Simulation summary

crystal	symmetry	system	method	remark	step-step interaction coefficient A (energy per unit length A/w², terrace width w) [meV Å]
Ru	P63/mmc	close-packed steps (A and B in turn) on the (0001) surface, unreconstructed, one layer high	RPBE on rescaled PBEsol geometries	not checked against measurements; not converged with the slab's thickness or the k-mesh; not resolved from the numerical error	180
Ta	Im-3m	step along [1-10] on the (110) surface, unreconstructed, one layer high	RPBE on rescaled PBEsol geometries	not checked against measurements; not resolved from the numerical error	58